DFT results

TASK predicts that an O monovacancy next to 2 La substituted for 2 Hf near the interface of amorphous In$_3$GaZn$_2$O$_8$ capped with amorphous HfO$_2$ (z = 0.1 Å into amorphous HfO$_2$, with z = 0 at interface 1) (remark: one site in one model; shallow levels aren't counted) has a stable charge state at the VBM of amorphous In$_3$GaZn$_2$O$_8$ of 2 e and a defect charge state with the Fermi level at the conduction band edge of amorphous In$_3$GaZn$_2$O$_8$ of 0.00 e.
HISS predicts that H-decorated O vacancy near the interface of amorphous Al$_2$O$_3$ on amorphous In$_3$GaZn$_2$O$_8$ (z = 0.4 Å into amorphous Al$_2$O$_3$, with z = 0 at interface 2) (remark: one site in one model; shallow levels aren't counted; the passivant doesn't stay bonded at the defect; a nearby site is lower; a lower state of another sort isn't counted; includes a wider rearrangement of the stack; its depth differs with its charge) has a stable charge state at the VBM of amorphous In$_3$GaZn$_2$O$_8$ of 3 e and a defect charge state with the Fermi level at the conduction band edge of amorphous In$_3$GaZn$_2$O$_8$ of 1 e.